Calculated properties

* AlSiP3 in #62, temperature: 600, bands: hse06, carriers: electrons, doping: 19: phonons at Γ and the response to a field (r2SCAN) DC dielectric constant specified in the AMSET settings 17.4, effective POP energy 42 meV
* kieserite-type CoSeO4·H2O: r2SCAN+U largest atom-resolved magnetic moment 2.62 μB, magnetic polarization J 0.00 T, magnetic energy difference ΔE = E_other − E_FM (lowest-energy other order) -6 meV per magnetic atom
* AlTi4N5(001) surface in #139: r²SCAN surface energy σ 1.50 J/m^2
* LiLaPt2O4 in #131, temperature: 300: Boltzmann equation in the hybrid HSE06 mean phonon thermal conductivity at 300 K from Boltzmann transport with the HSE06 hybrid functional 8.43 W/(m·K), lowest principal lattice thermal conductivity (LTC) at 300 K from an HSE06 phonon BTE calculation 5.83 W/(m·K), ratio of maximum to minimum directional lattice thermal conductivity at 300 K from the Boltzmann transport equation with HSE06 2.34, mean relative phonon linewidth at 300 K (BTE, HSE06) 2.63 %, proportion of lattice thermal conductivity due to interband phonon tunnelling at 300 K (Boltzmann transport, HSE06) 3.92 %
* NiCr2O7(21-1) surface in #14: r2SCAN+U (remark: perhaps lowered by a distortion) surface energy σ 0.29 J/m^2
* Po2Te3 in #166: r2SCAN+rVV10 cell volume per atom 33.7 Å³ per atom
* NiTiSi2O7 in #1, temperature: 300: Boltzmann equation in r2SCAN+U (remark: without scattering by spins) r2SCAN+U BTE lattice thermal conductivity κ_lat at 300 K, averaged over x, y and z 5.61 W/(m·K), lattice thermal conductivity along the least conductive direction at 300 K (r2SCAN+U) 4.90 W/(m·K), ratio of κ_ph along the most conductive direction to that along the least conductive (300 K, Boltzmann equation, r²SCAN+U) 1.28
* Cu3ZrTeI5 in #8: r2SCAN+rVV10 net magnetic moment μ 0.00 μB per atom
* Ca2AlO4 in #139: r²SCAN calculated energy gap 0.00 eV
* NiAs-type MgTe in P63/mmc: Boltzmann equation in r2SCAN+rVV10 wave-like tunneling fraction of the lattice thermal conductivity at 300 K from r2SCAN with van der Waals corrections 5.00 %, κ_L anisotropy (max/min) at 300 K from the r²SCAN phonon BTE 1.49, κ_lat along the lowest-conductivity axis (T = 300 K, BTE, r²SCAN) 2.52 W/(m·K), r2SCAN+vdW average phonon linewidth-to-frequency ratio at 300 K 4.6 %, κ_l,avg (300 K, phonon BTE, r2SCAN) 2.93 W/(m·K)
* K2Sn2O3 in #155: HSE calculated smallest direct gap 1.68 eV
* brannerite CdV2O6: DD-RSH-CAM with spin-orbit coupling calculated DD-RSH-CAM minimum direct gap minus fundamental gap 0.06 eV